Computed values

ordered Mg₀.₄Zn₀.₆O (Imm2), nitrogen at the oxygen position (site 3 of 3), 10% N-doped | HSE06+D4 | calculated energy separation between the highest filled and lowest empty states 1.319 eV
HfSnS4 (P-3m1), V substituting for Sn, 1 in 4 | PBE+D3(BJ) | calculated energy separation between the highest filled and lowest empty states 0.000 eV
ordered Si₀.₅Ge₀.₅ (Imm2) | PBEsol | calculated energy separation between the highest filled and lowest empty states 0.000 eV
hexagonal Rb3Sb (P63/mmc), Ge substituting for Sb, 1 in 6 | AM05 (remark: doubtful: the moment doesn't fit the electron count, so bands are partly filled on this k-mesh) | calculated energy separation between the highest filled and lowest empty states 0.000 eV